{"compound": "amorphous In-Ga mixed oxide with a molar In-to-Ga ratio of 1:5", "system": "O atom (neighbours Ga at 1.80 Å (which has 4 O), Ga at 1.84 Å (3 O); 3.26 Å from the defect) at an O vacancy holding one H (charge -1; as H on metal; the missing O was bonded to 1 In and 2 Ga; nearest metals Ga at 1.8 Å, In at 2.1 Å, Ga at 2.1 Å, Ga at 3.4 Å and Ga at 3.6 Å)", "method": "r²SCAN", "remark": "such values missed their lab check; a learned potential made the glass; metals trap two of the electrons, and in HSE06 such forms are almost never as stable as charge +1", "¹⁷O quadrupole coupling constant (C_Q) [MHz]": 4.27, "electric field gradient asymmetry parameter": 0.71}